We ran PBEsol+SOC on ZrSi2C3 (space group Imm2) and found that its computed band gap is 0.32 eV. We ran PET-OMAD-S (machine-learned potential) on ordered InZr0.5Ti0.5 (space group P4mm) and found that its volume is 21.2 Å³ per atom. When InHf3 (space group Pm-3n) (at 6 GPa) is calculated with GGA-PBEsol (remark: without LO-TO splitting), the highest zone-center phonon frequency is 217 cm⁻¹. We ran PET-MAD-S 1.6 (machine-learned potential) on ZnCuIrSr (space group R3m) (-1% uniaxial strain along [1-100]) (remark: without LO-TO splitting) and found that its highest zone-center phonon frequency is 244 cm⁻¹.